Simulation summary

With DFT-r2SCAN, we obtain for the (0001) surface of BaCO3 (P-6c2) (remark: may be polar) a surface energy of 1.52 J/m2.
Calculations on orthorhombic AgInO(AsO4) (Pnma) with r²SCAN+rVV10 yield a density of 5.80 g/cm³, an energy above competing phases of 54 meV/atom and a cohesive energy of 4.14 eV/atom.
Calculations on the (100) face of orthorhombic Cs2HgSn (Cmcm) with DFT-r2SCAN yield an ionization energy of 1.52 eV.
Calculations on triclinic WS4 (P1) with r²SCAN+rVV10 yield a net moment of 0.00 μB/atom.
With r²SCAN+U+rVV10, we obtain for orthorhombic NiSn2O5 (Pmn21) an energy of formation of -1.74 eV/atom.
With r²SCAN+rVV10, we obtain for cubic SnPo (Fm-3m) a density of 8.07 g/cm³, an energy above competing phases of -36 meV/atom, a cohesive energy of 3.10 eV/atom and a states at Fermi level of 0.01 per eV per atom.
With r²SCAN+U, we obtain for monoclinic V3(PO4)2 (C2/m) a largest atomic moment of 2.20 μB, a magnetisation of 0.00 T and a lead of parallel spins over the best other order of -227 meV per magnetic atom.
Calculations on Ti6Pt2CN (R-3) with DFT-r2SCAN yield a volume of 13.9 Å³/atom.
With DFT-r2SCAN, we obtain for trigonal BaTaAg (P-3m1) (remark: the magnetic order is undecided) a net moment of 0.02 μB/atom.
Calculations on rhombohedral NbCrC2 (R-3m) with DFT-r2SCAN yield a shear modulus of 204 GPa and a Young's modulus of 487 GPa.
With DFT-r2SCAN, we obtain for ZrW4B5 (Cmcm) a volume of 10.8 Å³/atom.
Calculations on orthorhombic Zr3FeC (Cmcm) with DFT-r2SCAN yield a volume of 17.2 Å³/atom.
Calculations on tetragonal Cr3Mn2 (I4/mmm) with r²SCAN+DMFT at 600 K with a fixed double counting, paramagnetic yield a paramagnet's gap by DMFT of 0.0 eV, a largest instantaneous local moment along one axis by DMFT of 2.33 μB and a paramagnet's largest lasting local moment along one axis by DMFT of 1.13 μB.
Calculations on orthorhombic CaAg4O3 (Ima2) with DFT-r2SCAN yield a calculated least direct gap of 1.11 eV.
With HSEsol, we obtain for triclinic RbHgF2 (P-1) a calculated least direct gap of 3.17 eV, a density of 6.18 g/cm³ and an energy above competing phases of 57 meV/atom.
Calculations on triclinic In2TeS5 (P-1) with r²SCAN+rVV10 yield an energy of formation of -0.46 eV/atom.